Computed values

Calculations on Ta4V3 [P6/mmm] with DFT (r2SCAN) yield an incompressibility of 204 GPa.